{"formula": "TiI4 adsorbed on Si(100)-(2×1), with one Cl on each dimer atom", "case": "coverage 0.85 per nm², intact", "xc": "RPBE-D3//r2SCAN+rVV10", "remark": "not checked against measurements; at best metastable, as a reacted form is lower in r2SCAN+rVV10", "adsorption energy E_ads (negative = exothermic) [eV]": -0.41}
{"formula": "N2 adsorbed on amorphous SiO2 with 4.1 Si-CH3 per nm²", "case": "coverage 0.69 per nm², intact", "xc": "RPBE-D3//r2SCAN+rVV10", "remark": "not checked against measurements; one small patch, and a learned potential made the glass", "adsorption energy E_ads (negative = exothermic) [eV]": -0.21}
{"formula": "OsO4 adsorbate on a hydroxylated α-Al2O3(0001) surface with a bridging OH coverage of 15.3 per nm²", "case": "molecularly adsorbed at 0.73 per nm²", "xc": "RPBE-D3//r2SCAN+rVV10", "remark": "not checked against measurements", "adsorption energy E_ads (negative = exothermic) [eV]": -0.65}
{"formula": "BCl3 adsorbed on hydroxylated monoclinic HfO2(-111), with 2.3 terminal OH and 2.3 bridging OH per nm²", "case": "coverage 0.76 per nm², intact", "xc": "rev-vdW-DF2//r2SCAN+rVV10", "remark": "not checked against measurements; a bond of the surface opens", "adsorption energy E_ads (negative = exothermic) [eV]": -2.06}